Compound; Space group; Case; Functional; Remark; Mean absolute local magnetic moment [μ_B]; Largest absolute magnetic moment on any atom [μ_B]
cubic Al1 Ni1; Pm-3m, cubic; randomly distributed substitutional Nb on Al sites, 2.8 per 100 lattice sites, i.e. 6% of the Al sublattice, ferromagnetic initialization; PBEsol; -; 0.00; 0.07
ScAl; Pm-3m; antisite disorder, long-range order parameter 0.75, where 1 is ordered and 0 random, begun with parallel moments; LDA on PBEsol geometries; relaxed without spin; 0.00; 0.00
orthorhombic Si1 Ti1; Pnma, orthorhombic; randomly distributed substitutional Ti on Si sites, 12.0 per 100 lattice sites, i.e. 24% of the Si sublattice, ferromagnetic initialization; PBEsol; "the lattice partly rebuilt itself on relaxing; a cell changed shape, which a film might not allow; relaxed without spin"; 0.00; 0.03
orthorhombic Co2 Si1; Pnma, orthorhombic; oxygen atoms inserted at random interstitial positions, 3.1 for every 100 sites of the host lattice, starting from ferromagnetic order; PBEsol; any ferromagnetism of this host is weak, and may not be real; 0.27; 1.03